Simulation summary

| formula | symmetry | functional | result |
|---|---|---|---|
| crawfordite (Na3SrCO7P) | - | r²SCAN | C 2p PDOS per atom integrated over occupied states 1.4; mean energy of the filled carbon 2p states measured from the valence band edge -5.74 eV; P 3p PDOS per atom integrated over occupied states 1.1; mean energy of the filled phosphorus 3p states measured from the valence band edge -4.54 eV; O 2p PDOS per atom integrated over occupied states 5.0; mean energy of the filled oxygen 2p states measured from the valence band edge -2.45 eV |
| TiFeNiPt intermetallic | Pmmm, no. 47 | r²SCAN | Pt 5d PDOS per atom integrated over occupied states 8.9; centre of gravity of the occupied Pt 5d states with respect to the Fermi energy -4.55 eV |